First-principles data

vdW-DF-C09 gives PdSn4 (space group Ccce, orthorhombic) (+1% [100] uniaxial strain) a calculated VBM–CBM gap of 0.00 eV.

HSE predicts that V4S2Te3Se3 (space group Pm) has a calculated VBM–CBM gap of 0.00 eV.

HSE gives ordered Mg0.25Hg0.75Te (space group P-43m, cubic) a calculated VBM–CBM gap of 0.71 eV.

HSE predicts that AgCu2LiSe4Zr (space group P-42m, tetragonal) ([001], [100] shear strain component = +4.5%) has a calculated VBM–CBM gap of 2.43 eV.